crystal; symmetry; method; result
NiSrP; P6₃/mmc; DFT (r2SCAN); "intrinsic (phonon-limited) resistivity along the easy transport direction at room temperature 13.16 micro-ohm cm; electrical resistivity anisotropy ratio (max/min) 61.51; electrical resistivity due to phonon scattering at 77 K, calculated with Ziman's formula and the r2SCAN functional 2.56 micro-ohm cm; r2SCAN phonon-limited TCR at room temperature 0.38 % per K; r2SCAN Drude scattering time τ at room temperature 13.0 fs; ħω_p (r²SCAN) 4.39 eV"
Al₅Li; Cmmm; DFT (r2SCAN); intrinsic (phonon-limited) resistivity along the easy transport direction at room temperature 5.12 micro-ohm cm
SrPd3In2; P6mm; DFT (r2SCAN); "intrinsic (phonon-limited) resistivity along the easy transport direction at room temperature 3.85 micro-ohm cm; electrical resistivity anisotropy ratio (max/min) 7.99; electrical resistivity due to phonon scattering at 77 K, calculated with Ziman's formula and the r2SCAN functional 1.88 micro-ohm cm; r2SCAN phonon-limited TCR at room temperature 0.35 % per K; r2SCAN Drude scattering time τ at room temperature 23.9 fs; ħω_p (r²SCAN) 4.71 eV"
Sc6N2H7; P-31m; DFT (r2SCAN); "intrinsic (phonon-limited) resistivity along the easy transport direction at room temperature 37.70 micro-ohm cm; electrical resistivity anisotropy ratio (max/min) 1.50; electrical resistivity due to phonon scattering at 77 K, calculated with Ziman's formula and the r2SCAN functional 3.44 micro-ohm cm; r2SCAN phonon-limited TCR at room temperature 0.47 % per K; r2SCAN Drude scattering time τ at room temperature 19.2 fs; ħω_p (r²SCAN) 2.29 eV"
RaAl4; I4/mmm; DFT (r2SCAN); "intrinsic (phonon-limited) resistivity along the easy transport direction at room temperature 18.70 micro-ohm cm; electrical resistivity anisotropy ratio (max/min) 4.18; electrical resistivity due to phonon scattering at 77 K, calculated with Ziman's formula and the r2SCAN functional 3.89 micro-ohm cm; r2SCAN phonon-limited TCR at room temperature 0.369 % per K; r2SCAN Drude scattering time τ at room temperature 14.2 fs; ħω_p (r²SCAN) 3.70 eV"
Nb₂ScCaN₄; P3̄m1; DFT (PBEsol); "intrinsic (phonon-limited) resistivity along the easy transport direction at room temperature 41.92 micro-ohm cm; electrical resistivity anisotropy ratio (max/min) 2.17; electron-phonon resistivity at 77 K in the Ziman approximation 2.75 micro-ohm cm; temperature coefficient of the phonon-limited resistivity at room temperature 0.47 % per K; Drude scattering time τ at room temperature 9.0 fs; plasma frequency (PBEsol) 3.26 eV"
Al₃Pt₂; P3̄m1; DFT (r2SCAN); intrinsic (phonon-limited) resistivity along the easy transport direction at room temperature 5.07 micro-ohm cm
Sn₂CuNi; P3̄m1; DFT (PBEsol); "intrinsic (phonon-limited) resistivity along the easy transport direction at room temperature 5.54 micro-ohm cm; electrical resistivity anisotropy ratio (max/min) 1.81; electron-phonon resistivity at 77 K in the Ziman approximation 1.16 micro-ohm cm; temperature coefficient of the phonon-limited resistivity at room temperature 0.35 % per K; Drude scattering time τ at room temperature 15.3 fs; plasma frequency (PBEsol) 7.01 eV"
Co₂HfSi₂; I4/mmm; DFT (PBEsol); "intrinsic (phonon-limited) resistivity along the easy transport direction at room temperature 7.73 micro-ohm cm; electrical resistivity anisotropy ratio (max/min) 2.43; line resistivity at 8 nm linewidth and 300 K (square cross-section) 15.7 micro-ohm cm"
Sr4InGe3; Imm2; DFT (r2SCAN); "intrinsic (phonon-limited) resistivity along the easy transport direction at room temperature 22.65 micro-ohm cm; electrical resistivity anisotropy ratio (max/min) 30.44; electrical resistivity due to phonon scattering at 77 K, calculated with Ziman's formula and the r2SCAN functional 9.58 micro-ohm cm; r2SCAN phonon-limited TCR at room temperature 0.35 % per K; r2SCAN Drude scattering time τ at room temperature 14.5 fs; ħω_p (r²SCAN) 2.63 eV"
ScCo2Si2; I4/mmm; DFT (PBEsol); "intrinsic (phonon-limited) resistivity along the easy transport direction at room temperature 10.57 micro-ohm cm; electrical resistivity anisotropy ratio (max/min) 2.14; electron-phonon resistivity at 77 K in the Ziman approximation 1.69 micro-ohm cm; temperature coefficient of the phonon-limited resistivity at room temperature 0.40 % per K; Drude scattering time τ at room temperature 18.8 fs; plasma frequency (PBEsol) 3.98 eV"
Ir₂TcW; Pmm2; DFT (PBEsol); "intrinsic (phonon-limited) resistivity along the easy transport direction at room temperature 8.28 micro-ohm cm; electrical resistivity anisotropy ratio (max/min) 1.24; electron-phonon resistivity at 77 K in the Ziman approximation 1.11 micro-ohm cm; temperature coefficient of the phonon-limited resistivity at room temperature 0.37 % per K; Drude scattering time τ at room temperature 14.7 fs; plasma frequency (PBEsol) 6.09 eV"
BiThAs; P4/nmm; DFT (PBEsol); "intrinsic (phonon-limited) resistivity along the easy transport direction at room temperature 12.30 micro-ohm cm; electrical resistivity anisotropy ratio (max/min) 2.04; electron-phonon resistivity at 77 K in the Ziman approximation 2.96 micro-ohm cm; temperature coefficient of the phonon-limited resistivity at room temperature 0.35 % per K; Drude scattering time τ at room temperature 15.1 fs; plasma frequency (PBEsol) 4.68 eV"
Hf3Zr3NiTe2; P-62m; DFT (r2SCAN); "intrinsic (phonon-limited) resistivity along the easy transport direction at room temperature 14.31 micro-ohm cm; electrical resistivity anisotropy ratio (max/min) 28.60; electrical resistivity due to phonon scattering at 77 K, calculated with Ziman's formula and the r2SCAN functional 6.66 micro-ohm cm; r2SCAN phonon-limited TCR at room temperature 0.36 % per K; r2SCAN Drude scattering time τ at room temperature 14.6 fs; ħω_p (r²SCAN) 2.89 eV"
WTaB₂; Amm2; DFT (PBEsol); "intrinsic (phonon-limited) resistivity along the easy transport direction at room temperature 10.60 micro-ohm cm; electrical resistivity anisotropy ratio (max/min) 1.66; electron-phonon resistivity at 77 K in the Ziman approximation 1.49 micro-ohm cm; temperature coefficient of the phonon-limited resistivity at room temperature 0.42 % per K; Drude scattering time τ at room temperature 9.6 fs; plasma frequency (PBEsol) 6.31 eV"
WSi; P2₁3; DFT (PBEsol); "intrinsic (phonon-limited) resistivity along the easy transport direction at room temperature 65.27 micro-ohm cm; electrical resistivity anisotropy ratio (max/min) 1.00; line resistivity at 8 nm linewidth and 300 K (square cross-section) 75.1 micro-ohm cm"
Na2AlSi; P4/nmm; DFT (PBEsol); "intrinsic (phonon-limited) resistivity along the easy transport direction at room temperature 10.79 micro-ohm cm; electrical resistivity anisotropy ratio (max/min) 10.41; electron-phonon resistivity at 77 K in the Ziman approximation 2.63 micro-ohm cm; temperature coefficient of the phonon-limited resistivity at room temperature 0.36 % per K; Drude scattering time τ at room temperature 35.3 fs; plasma frequency (PBEsol) 3.00 eV"
Al₂Ga₂Li; I4/mmm; DFT (r2SCAN); "intrinsic (phonon-limited) resistivity along the easy transport direction at room temperature 8.47 micro-ohm cm; electrical resistivity anisotropy ratio (max/min) 3.67; electrical resistivity due to phonon scattering at 77 K, calculated with Ziman's formula and the r2SCAN functional 1.69 micro-ohm cm; r2SCAN phonon-limited TCR at room temperature 0.37 % per K; r2SCAN Drude scattering time τ at room temperature 14.8 fs; ħω_p (r²SCAN) 5.44 eV"
AlPt₃SrSi; P6̄m2; DFT (PBEsol); "intrinsic (phonon-limited) resistivity along the easy transport direction at room temperature 9.17 micro-ohm cm; electrical resistivity anisotropy ratio (max/min) 3.52; electron-phonon resistivity at 77 K in the Ziman approximation 3.44 micro-ohm cm; temperature coefficient of the phonon-limited resistivity at room temperature 0.35 % per K; Drude scattering time τ at room temperature 7.7 fs; plasma frequency (PBEsol) 6.02 eV"
GaIr₂Mg; Fm3̄m; DFT (PBEsol); "intrinsic (phonon-limited) resistivity along the easy transport direction at room temperature 2.90 micro-ohm cm; electrical resistivity anisotropy ratio (max/min) 1.00; electron-phonon resistivity at 77 K in the Ziman approximation 0.52 micro-ohm cm; temperature coefficient of the phonon-limited resistivity at room temperature 0.36 % per K; Drude scattering time τ at room temperature 35.7 fs; plasma frequency (PBEsol) 6.88 eV"
SnInAuPt; P3m1; DFT (PBEsol); "intrinsic (phonon-limited) resistivity along the easy transport direction at room temperature 7.94 micro-ohm cm; electrical resistivity anisotropy ratio (max/min) 2.88; electron-phonon resistivity at 77 K in the Ziman approximation 2.16 micro-ohm cm; temperature coefficient of the phonon-limited resistivity at room temperature 0.343 % per K; Drude scattering time τ at room temperature 9.7 fs; plasma frequency (PBEsol) 7.04 eV"
CuAu2; I4/mmm; DFT (PBEsol); "intrinsic (phonon-limited) resistivity along the easy transport direction at room temperature 3.06 micro-ohm cm; electrical resistivity anisotropy ratio (max/min) 1.04; electron-phonon resistivity at 77 K in the Ziman approximation 0.64 micro-ohm cm; temperature coefficient of the phonon-limited resistivity at room temperature 0.34 % per K; Drude scattering time τ at room temperature 23.3 fs; plasma frequency (PBEsol) 8.24 eV"
ZnCuNi; Imm2; DFT (PBEsol); "intrinsic (phonon-limited) resistivity along the easy transport direction at room temperature 3.25 micro-ohm cm; electrical resistivity anisotropy ratio (max/min) 1.79; electron-phonon resistivity at 77 K in the Ziman approximation 0.57 micro-ohm cm; temperature coefficient of the phonon-limited resistivity at room temperature 0.37 % per K; Drude scattering time τ at room temperature 29.5 fs; plasma frequency (PBEsol) 6.50 eV"
CoWP₂; P6₃/mmc; DFT (PBEsol); "intrinsic (phonon-limited) resistivity along the easy transport direction at room temperature 20.11 micro-ohm cm; electrical resistivity anisotropy ratio (max/min) 1.47; line resistivity at 8 nm linewidth and 300 K (square cross-section) 28.8 micro-ohm cm"
Pd₂BaGe; Pmmn; DFT (PBEsol); "intrinsic (phonon-limited) resistivity along the easy transport direction at room temperature 14.52 micro-ohm cm; electrical resistivity anisotropy ratio (max/min) 18.53; electron-phonon resistivity at 77 K in the Ziman approximation 4.81 micro-ohm cm; temperature coefficient of the phonon-limited resistivity at room temperature 0.35 % per K; Drude scattering time τ at room temperature 14.9 fs; plasma frequency (PBEsol) 3.73 eV"
Cu₂Sr₂K; P6̄m2; DFT (r2SCAN); "intrinsic (phonon-limited) resistivity along the easy transport direction at room temperature 8.08 micro-ohm cm; electrical resistivity anisotropy ratio (max/min) 1.23; electrical resistivity due to phonon scattering at 77 K, calculated with Ziman's formula and the r2SCAN functional 1.72 micro-ohm cm; r2SCAN phonon-limited TCR at room temperature 0.35 % per K; r2SCAN Drude scattering time τ at room temperature 35.2 fs; ħω_p (r²SCAN) 4.01 eV"
LaZn2Al2; I4/mmm; DFT (PBEsol); "intrinsic (phonon-limited) resistivity along the easy transport direction at room temperature 11.55 micro-ohm cm; electrical resistivity anisotropy ratio (max/min) 2.18; line resistivity at 8 nm linewidth and 300 K (square cross-section) 32.4 micro-ohm cm"
CuAcSb₂; P4/nmm; DFT (r2SCAN); "intrinsic (phonon-limited) resistivity along the easy transport direction at room temperature 44.97 micro-ohm cm; electrical resistivity anisotropy ratio (max/min) 17.46; electrical resistivity due to phonon scattering at 77 K, calculated with Ziman's formula and the r2SCAN functional 15.19 micro-ohm cm; r2SCAN phonon-limited TCR at room temperature 0.34 % per K; r2SCAN Drude scattering time τ at room temperature 3.2 fs; ħω_p (r²SCAN) 4.81 eV"
AuPd₃Ca₂; R3̄m; DFT (r2SCAN); intrinsic (phonon-limited) resistivity along the easy transport direction at room temperature 9.27 micro-ohm cm
Ga₂Sr₂S; R3̄m; DFT (PBEsol); "intrinsic (phonon-limited) resistivity along the easy transport direction at room temperature 36.17 micro-ohm cm; electrical resistivity anisotropy ratio (max/min) 3.08; electron-phonon resistivity at 77 K in the Ziman approximation 8.09 micro-ohm cm; temperature coefficient of the phonon-limited resistivity at room temperature 0.36 % per K; Drude scattering time τ at room temperature 15.0 fs; plasma frequency (PBEsol) 2.65 eV"
Pt3HgTl2; P6/mmm; DFT (PBEsol); "intrinsic (phonon-limited) resistivity along the easy transport direction at room temperature 9.03 micro-ohm cm; electrical resistivity anisotropy ratio (max/min) 2.75; electron-phonon resistivity at 77 K in the Ziman approximation 3.45 micro-ohm cm; temperature coefficient of the phonon-limited resistivity at room temperature 0.34 % per K; Drude scattering time τ at room temperature 11.5 fs; plasma frequency (PBEsol) 5.22 eV"
ZnCdPd₂; I4/mmm; DFT (PBEsol); "intrinsic (phonon-limited) resistivity along the easy transport direction at room temperature 2.37 micro-ohm cm; electrical resistivity anisotropy ratio (max/min) 1.94; electron-phonon resistivity at 77 K in the Ziman approximation 0.66 micro-ohm cm; temperature coefficient of the phonon-limited resistivity at room temperature 0.35 % per K; Drude scattering time τ at room temperature 27.3 fs; plasma frequency (PBEsol) 7.15 eV"